crystal & system & theory & result \\
\hline
[MoO(C$_5$H$_7$O$_2$)(OH)$_2$(H$_2$O)] in water & distorted octahedral, doublet, ligand bound by 2 carbonyl O; ligand, in any protonation state: acetylacetonate & ωB97M-V/SMD//B3LYP-D4 with no outer waters & intrinsic atomic orbital charge on Mo 1.79 e; intrinsic atomic orbital charge on the acetylacetonate ligand -0.37 e; mean intrinsic atomic orbital charge per hydroxide ligand -0.47 e; intrinsic atomic orbital charge on the oxo ligand -0.58 e; intrinsic atomic orbital charge on the water ligand 0.09 e; intrinsic atomic orbital charge on the most positive H 0.424 e \\
aqueous [Mo(SO4)(H2O)5]⁺ & octahedral, quartet, ligand bound by 1 sulfuryl O; ligand, in any protonation state: sulfate & ωB97M-V/SMD//B3LYP-D4 with no outer waters & intrinsic atomic orbital charge on Mo 1.54 e; intrinsic atomic orbital charge on the SO4 ligand -1.47 e; mean intrinsic atomic orbital charge per water ligand 0.18 e; intrinsic atomic orbital charge on the most positive H 0.451 e; spin population on Mo 2.87 \\